formula, symmetry, method, remark, "calculated smallest direct band-gap energy E_g,dir [eV]"
Sr2Sm8S9F10, I4/mmm, r2SCAN, 4f levels left out, 1.70
SrInS2F, Pmmn, HSE06, -, 1.80
Na2Be2O3, P21/c, r2SCAN, -, 5.17
potassium aluminum tetrafluoride, P4/mbm, HSE06, -, 9.58